{"compound": "otherwise H-terminated Si(110)", "system": "band of the antisymmetric deformation of SiH3 bonded to Si (2 modes per cell) at the reacting site before the step SiH3* → SiH* + H2(g) (at two bonded surface atoms (Si-SiH3 and Si-H)), supercell cross-section 1.3 nm²", "method": "DFT (PBEsol)", "harmonic vibrational frequency (intensity-weighted average) [cm-1]": 883}
{"compound": "OH-terminated α-cristobalite SiO2(101) with 4.9 single Si-OH groups per nm²", "system": "band of the Si-O stretch of O bonded to two Si (mixed with the O-Si stretch of SiH3 bonded to O; one mode per cell) at the reacting site before the step O-SiH3* + H2O → O-SiH2(OH)* + H2 (earlier: SiH3(NiPr2) binds at O-H and loses NiPr2 as HNiPr2), supercell cross-section 1.6 nm²", "method": "r²SCAN+rVV10", "remark": "such values missed their lab check in r2SCAN+rVV10", "harmonic vibrational frequency [cm-1]": 1162, "harmonic band position after H → D exchange [cm-1]": 1154}